## amorphous In-Ga-Zn-O (In:Ga:Zn = 1:3:6), Zn atom (bonded to 4 O; 3.09 Å from the defect) at interstitial H (charge +1; as a hydroxyl; nearest metals Zn at 2.4 Å, Zn at 2.4 Å, Zn at 2.5 Å, In at 2.8 Å and Ga at 2.8 Å)
HSE06 on r2SCAN geometries results
remark: such values missed their lab check; a learned potential made the glass; includes a lasting rearrangement of the glass
quadrupole coupling C_Q of ⁶⁷Zn: -17.2 MHz

## amorphous InZnO_x (In/Zn = 1/3), Zn atom (neighbours O at 1.90, 1.93 and 2.11 Å; H at 1.55 Å; nearest metal Zn at 2.55 Å; 1.55 Å from the defect) at an O vacancy with one H 3.5 Å away (charge -1; as H on metal; the missing O was bonded to 1 In and 3 Zn; the metals nearest to the vacant site are Zn at 1.5 Å, Zn at 2.0 Å, Zn at 2.1 Å, In at 2.1 Å and In at 3.5 Å)
HSE06 on r2SCAN geometries results
remark: such values missed their lab check; a learned potential made the glass; it may ionize in a larger cell; metals trap two of the electrons, and in HSE06 such forms are almost never as stable as charge +1; the sign means little, as η is near 1
quadrupole coupling C_Q of ⁶⁷Zn: -29.5 MHz
field-gradient asymmetry η: 0.85

## amorphous GaZnO_x (Ga/Zn = 1/5), Zn atom (bonded to 4 O; 3.26 Å from the defect) at an O vacancy holding one H (charge +1; as H on metal; the missing O was bonded to 5 Zn; nearest metals Zn at 1.9 Å, Zn at 2.3 Å, Zn at 2.3 Å, Zn at 2.4 Å and Zn at 2.7 Å)
r2SCAN meta-GGA results
remark: such values missed their lab check; a learned potential made the glass
quadrupole coupling C_Q of ⁶⁷Zn: 29.8 MHz
field-gradient asymmetry η: 0.15

## amorphous In-Ga-Zn oxide (In:Ga:Zn = 1:4:1), Zn atom (bonded to 4 O; to 5 O without the defect; 3.63 Å from the defect) at an O vacancy holding two H (charge +2; as one H on metal and a hydroxyl; the missing O was bonded to 3 Ga; nearest metals Ga at 1.5 Å, Zn at 2.9 Å, Ga at 3.0 Å, Ga at 3.0 Å and Ga at 3.0 Å)
LAK on r2SCAN geometries results
remark: such values missed their lab check; a learned potential made the glass; includes a lasting rearrangement of the glass
quadrupole coupling C_Q of ⁶⁷Zn: -19.9 MHz

## amorphous GaZnO_x (Ga/Zn = 1/2), Zn atom (bonded to 4 O; to 5 O without the defect; 3.36 Å from the defect) at an O vacancy holding one H (charge -1; as H on metal; the missing O was bonded to 4 Zn; nearest metals Zn at 1.8 Å, Zn at 1.8 Å, Zn at 2.0 Å, Zn at 2.2 Å and Ga at 3.1 Å)
LAK on r2SCAN geometries results
remark: such values missed their lab check; a learned potential made the glass; it may ionize in a larger cell; metals trap two of the electrons, and in HSE06 such forms are almost never as stable as charge +1
quadrupole coupling C_Q of ⁶⁷Zn: 41.0 MHz

## amorphous GaZnO_x (Ga/Zn = 1/1), Zn atom (bonded to 4 O; 3.73 Å from the defect) at an O vacancy holding one H (charge +1; as H on metal; the missing O was bonded to 1 Ga and 3 Zn; nearest metals Zn at 1.9 Å, Zn at 1.9 Å, Ga at 2.0 Å, Zn at 2.4 Å and Zn at 3.7 Å)
HSE06 on r2SCAN geometries results
remark: such values missed their lab check; a learned potential made the glass
quadrupole coupling C_Q of ⁶⁷Zn: -11.3 MHz

## amorphous In-Ga-Zn-O (In:Ga:Zn = 5:1:6), Zn atom (with a share of the trapped electrons; neighbours O at 1.93, 1.95 and 2.40 Å; nearest metal Ga at 2.42 Å; 1.56 Å from the defect) at an O vacancy with one H 2.0 Å away (charge -1; as H on metal; the missing O was bonded to 1 In, 1 Ga and 1 Zn; the metals nearest to the vacant site are Zn at 1.6 Å, Ga at 1.7 Å, In at 2.3 Å, Zn at 3.4 Å and In at 3.4 Å)
LAK on r2SCAN geometries results
remark: such values missed their lab check; a learned potential made the glass; it may ionize in a larger cell; metals trap two of the electrons, and in HSE06 such forms are almost never as stable as charge +1
quadrupole coupling C_Q of ⁶⁷Zn: 34.1 MHz
field-gradient asymmetry η: 0.37

## low-density a-InGaZnO₄ model with ρ = 5.24 g·cm⁻³, Zn atom (bonded to 3 O; to 4 O without the defect; 2.84 Å from the defect) at an O vacancy with one H 2.5 Å away (charge -1; as H on metal; the missing O was bonded to 1 In and 2 Zn; the metals nearest to the vacant site are Zn at 1.2 Å, In at 1.9 Å, Zn at 2.8 Å, Ga at 3.1 Å and Ga at 3.4 Å)
r2SCAN meta-GGA results
remark: such values missed their lab check; a learned potential made the glass; metals trap two of the electrons, and in HSE06 such forms are almost never as stable as charge +1
quadrupole coupling C_Q of ⁶⁷Zn: 50.9 MHz
field-gradient asymmetry η: 0.11

## amorphous InZnO_x (In/Zn = 1/5), Zn atom (bonded to 4 O; 3.25 Å from the defect) at an O vacancy (charge +2; the missing O was bonded to 4 Zn; nearest metals Zn at 1.7 Å, Zn at 2.4 Å, Zn at 2.7 Å, Zn at 2.9 Å and In at 3.1 Å)
HSE06 on r2SCAN geometries results
remark: such values missed their lab check; a learned potential made the glass; includes a lasting rearrangement of the glass
quadrupole coupling C_Q of ⁶⁷Zn: -16.8 MHz

## amorphous In-Ga-Zn-O (In:Ga:Zn = 3:2:1), Zn atom (bonded to 3 O and 1 H; to 4 O without the defect; 1.66 Å from the defect) at an O vacancy holding two H (charge 0; as two H on metals; the missing O was bonded to 2 In, 1 Ga and 1 Zn; nearest metals Zn at 1.7 Å, Ga at 2.0 Å, In at 2.8 Å, In at 2.8 Å and In at 3.2 Å)
HSE06 on r2SCAN geometries results
remark: such values missed their lab check; a learned potential made the glass; includes a lasting rearrangement of the glass
quadrupole coupling C_Q of ⁶⁷Zn: 17.1 MHz

## amorphous In-Ga-Zn-O (In:Ga:Zn = 1:1:2), Zn atom (bonded to 4 O; 2.51 Å from the defect) at interstitial H (charge -1; as a hydroxyl; nearest metals Zn at 2.4 Å, Zn at 2.5 Å, Zn at 2.5 Å, Ga at 2.5 Å and Zn at 2.9 Å)
HSE06 on r2SCAN geometries results
remark: such values missed their lab check; a learned potential made the glass; it may ionize in a larger cell; metals trap two of the electrons, and in HSE06 such forms are almost never as stable as charge +1
quadrupole coupling C_Q of ⁶⁷Zn: 25.8 MHz

## amorphous InZnO_x (In/Zn = 5/1), Zn atom (bonded to 4 O and 1 H; to 4 O without the defect; 1.85 Å from the defect) at interstitial H (charge -1; as H on metal; nearest metals In at 1.8 Å, Zn at 1.9 Å, In at 2.8 Å, Zn at 2.9 Å and In at 2.9 Å)
HSE06 on r2SCAN geometries results
remark: such values missed their lab check; a learned potential made the glass; usually not the lowest form at this charge
quadrupole coupling C_Q of ⁶⁷Zn: -15.6 MHz

## amorphous GaZnO_x (Ga/Zn = 2/1), Zn atom (bonded to 5 O; to 4 O without the defect; 2.69 Å from the defect) at an O vacancy holding one H (charge -1; as H on metal; the missing O was bonded to 3 Ga; nearest metals Ga at 1.5 Å, Ga at 2.0 Å, Zn at 2.7 Å, Ga at 2.8 Å and Zn at 3.4 Å)
LAK on r2SCAN geometries results
remark: such values missed their lab check; a learned potential made the glass; metals trap two of the electrons
quadrupole coupling C_Q of ⁶⁷Zn: -10.4 MHz

## amorphous In-Ga-Zn oxide (In:Ga:Zn = 2:1:1), Zn atom (bonded to 4 O at 1.89 to 2.29 Å), defect-free, quenched sample 8
LAK on r2SCAN geometries results
remark: such values missed their lab check; a learned potential made the glass
quadrupole coupling C_Q of ⁶⁷Zn: -31.5 MHz

## amorphous In-Ga-Zn-O (In:Ga:Zn = 2:1:3), Zn atom (bonded to 4 O; 3.23 Å from the defect) at interstitial H (charge -1; as a hydroxyl; nearest metals Ga at 2.3 Å, In at 2.7 Å, Zn at 2.7 Å, In at 2.9 Å and In at 3.0 Å)
HSE06 on r2SCAN geometries results
remark: such values missed their lab check; a learned potential made the glass; the structure isn't a minimum in HSE06; it may ionize in a larger cell; metals trap two of the electrons, and in HSE06 such forms are almost never as stable as charge +1; the sign means little, as η is near 1
quadrupole coupling C_Q of ⁶⁷Zn: 12.7 MHz

## amorphous In-Ga-Zn-O (In:Ga:Zn = 1:1:4), Zn atom (bonded to 4 O; to 5 O without the defect; 3.74 Å from the defect) at an O vacancy (charge +2; the missing O was bonded to 1 Ga and 2 Zn; nearest metals Zn at 2.1 Å, Zn at 2.3 Å, Ga at 2.9 Å, Zn at 3.1 Å and Zn at 3.2 Å)
r2SCAN meta-GGA results
remark: such values missed their lab check; a learned potential made the glass; the sign means little, as η is near 1
quadrupole coupling C_Q of ⁶⁷Zn: 21.6 MHz
field-gradient asymmetry η: 0.93